First-principles data

When Pb2ZnSSe2 (space group Cmc2_1) is calculated with PBEsol, the electron effective mass m* is 0.20 m_e.